First-principles data

At the r2SCAN+D3(BJ) level, monoclinic NbSe₄Zr in #10 shows a formation energy from the elements of -1.2 eV per atom.

According to HLE17, ZnTlAlS4 in I-4 (remark: doubtful) has a hole effective mass mh* harmonically averaged over directions of 1.151 mₑ.

At the DFT (PBEsol) level, hexagonal Ni₃Sn ((10-10) biaxial strain, ε = -1.6%) shows a lowest Γ-point phonon frequency excluding acoustic modes (imaginary reported as negative) of 100.6 cm⁻¹.

According to TM, rhombohedral potassium niobium oxide in #160 (ε_[1-100] = -1.5%, uniaxial) has a calculated minimum direct band gap of 3.116 eV.